First-principles data

Q: What does r²SCAN give for Ti10In3Sb3 (space group P-62m)?
A: The Ti–Ti nearest-neighbor distance is 2.70 Å, the Ti–In nearest-neighbor distance is 2.75 Å and the Ti–Sb nearest-neighbor distance is 2.75 Å.